First-principles data

With r2SCAN, we obtain for WTi (space group Fd-3m, #227) a density of 11.93 g/cm³, an energy above competing phases of 36 meV/atom, a cohesive energy of 6.34 eV/atom and a states at Fermi level of 1.38 per eV per atom.
With r2SCAN, we obtain for Sc6AsS3 (space group P2_1/m, #11) a density of 3.72 g/cm³, an energy above competing phases of 35 meV/atom, a cohesive energy of 5.16 eV/atom and a states at Fermi level of 0.57 per eV per atom.
Calculations on Tb3AlC (space group Pm-3m) with r2SCAN yield a density of 7.26 g/cm³, an energy above competing phases of -59 meV/atom and a states at Fermi level of 0.15 per eV per atom.
With r2SCAN, we obtain for BiWO4 (space group Cmcm) a density of 9.29 g/cm³, an energy above competing phases of 47 meV/atom, a cohesive energy of 5.51 eV/atom and a states at Fermi level of 0.19 per eV per atom.
Calculations on Ir2InO6 (space group P2_1/m, #11) with r2SCAN yield a density of 9.56 g/cm³, an energy above competing phases of 88 meV/atom and a cohesive energy of 4.80 eV/atom.
With r2SCAN, we obtain for SrLaPt8B2 (space group P6/mmm) a density of 15.03 g/cm³, an energy above competing phases of -16 meV/atom, a cohesive energy of 6.12 eV/atom and a states at Fermi level of 0.28 per eV per atom.
Calculations on TaPt (space group P4/mmm) with r2SCAN yield a density of 19.36 g/cm³, an energy above competing phases of -16 meV/atom, a cohesive energy of 7.51 eV/atom and a states at Fermi level of 0.50 per eV per atom.
Calculations on V2ScRb3O8 (space group P-3m1, #164) with r2SCAN yield a density of 3.83 g/cm³, an energy above competing phases of -26 meV/atom and a cohesive energy of 5.51 eV/atom.
Calculations on Pb2Cu2Ca3P4 (space group R-3m, #166) with vdW-DF3-opt2 yield a density of 5.37 g/cm³, an energy above competing phases of -1 meV/atom and a states at Fermi level of 0.04 per eV per atom.
Calculations on LiNaCO3 (space group P-62m, #189) with r2SCAN yield a density of 2.26 g/cm³, an energy above competing phases of 13 meV/atom and a cohesive energy of 5.07 eV/atom.
Calculations on Hf4DyO2N4 (space group Cmcm, #63) with r2SCAN yield a density of 11.89 g/cm³, an energy above competing phases of 302 meV/atom and a states at Fermi level of 0.26 per eV per atom.
With r2SCAN, we obtain for Zn9Pd2Ce (space group I4_1/amd, #141) a density of 8.24 g/cm³, an energy above competing phases of -5 meV/atom, a cohesive energy of 2.52 eV/atom and a states at Fermi level of 0.49 per eV per atom.